amorphous-phase InGaZnO₄, O atom (bonded to 1 In and 2 Ga; 3.97 Å from the defect) at interstitial H (charge -1; as a hydroxyl; nearest metals Ga at 2.5 Å, Ga at 2.5 Å, Ga at 2.8 Å, Ga at 2.9 Å and In at 3.0 Å) by LAK on r²SCAN geometries (remark: such values missed their lab check; a learned potential made the glass; metals trap two of the electrons, and in HSE06 such forms are almost never as stable as charge +1; includes a lasting rearrangement of the glass) -> quadrupole coupling C_Q of ¹⁷O 5.10 MHz